Formula & Case & Method & Result \\
\hline
transition state of the gas-phase ligand exchange NbH3Cp2 + AlH3 → NbH4Cp + AlH2Cp & singlet PES, step 1/2 & ωB97X-D3(BJ) & length of the Nb–C bond that is cleaved in the reaction 2.47 Å; Mayer bond order (MBO) of the Nb–C bond cleaved during the reaction 1.29; length of the Al–H bond that is cleaved in the reaction 1.59 Å; Mayer bond order (MBO) of the Al–H bond cleaved during the reaction 0.71; Nb–H distance (bond formed in the reaction) 2.20 Å; MBO(Nb–H) for the bond formed during the reaction 0.24 \\
Nb(CH$_3$)$_3$Cl$_2$···SiCl$_2$ reactant complex on the gas-phase insertion pathway to Nb(SiCl$_2$CH$_3$)(CH$_3$)$_2$Cl$_2$ & singlet state & ωB97X-D3(BJ) & length of the Nb–C bond that is cleaved in the reaction 2.13 Å; Mayer bond order (MBO) of the Nb–C bond cleaved during the reaction 1.15; Nb–Si distance (bond formed in the reaction) 3.76 Å; MBO(Nb–Si) for the bond formed during the reaction 0.04; Si–C distance (bond formed in the reaction) 4.03 Å; MBO(Si–C) for the bond formed during the reaction 0.00 \\